Simulation summary

Task: estimate the GGA-PBE result for substitutional S on the Se site (SSe) (next to 3 Mo) in TaMoSe4 (P-6m2) (1-in-16 replacement) (remark: doubtful: it includes the strain energy of another functional's geometry).
Answer: substitution energy -0.29 eV

Q: What does PET-OMat-S (machine-learned potential) give for ordered Na0.5Li0.5S (C2/m)?
A: The atomic volume is 19.2 A^3/atom.

Q: What does GGA-PBE give for a neutral F interstitial in BaTiO3 (Amm2) (30-atom cell)?
A: The largest host-atom relaxation distance is 1.396 Å.

Task: estimate the GGA-PBEsol result for a two-dimensional (2D) nanosheet of ordered Sn0.5Ge0.5Se2.
Answer: a-axis length 3.693 Å, b 6.402 Å, avg. NN distance r_NN 2.592 Å, separation of the outermost nuclei along the surface normal 3.124 Å and average distance from Se to its 3 nearest neighbors 2.634 Å

Q: What does GGA-PBE give for rutile-type ruthenium dioxide(001) (t_film = 7.7 Å)?
A: The electron work function is 4.30 eV.
Experimentally, RuO2 (P42/mnm) has a work function of 4.9 eV.

Task: estimate the HSE06@PBE result for a two-dimensional (2D) nanosheet of 1T-hafnium disulfide (1 ML).
Answer: conduction band minimum below the vacuum level 4.75 eV

Q: What does LDA give for the (110) face of AlSb (aluminum antimonide) (F-43m) (t_film = 17.6 Å)?
A: The ionization potential (IP) is 4.99 eV.
As measured, the (110) surface of AlSb (F-43m) has an ionisation energy of 5.15 eV (single crystal, (110) face, photoelectric threshold).

Task: estimate the GGA-PBEsol result for substitutional Pb on the Sb site (PbSb) in pyrite-type gold diantimonide (1-in-16 replacement).
Answer: electronic DOS in a window of about ±0.4 eV centered on the Fermi energy 0.442 states/eV per atom